Calculated properties

Compound, Case, Method, Remark, "E_ads per adsorbate at 3.1 nm⁻² (average, negative = bound) [eV]"
adsorbed layer of ethylbenzene (PhEt) molecules on the (0001) face of Ru, "1.59 nm² cell, PhEt: ethylbenzene", r2SCAN+rVV10//rev-vdW-DF2, "not checked against measurements; a forced packing, past saturation", -1.22